gallium mononitride (GaN), Os atom occupying a Ga lattice site (Os_Ga), charge +3, spin 1, about C3v symmetry, nucleus: Ga with 4 N at 1.91 to 2.07 Å, 3.27 Å from the atom with the most spin, mean of 6 alike; PBEsol on HSE06 geometries (remark: the isotropic part lacks core polarization); isotropic hf interaction constant a of ⁶⁹Ga 24.0 MHz; axial hyperfine coupling constant b of ⁶⁹Ga (with A∥ = a + 2b) 4.00 MHz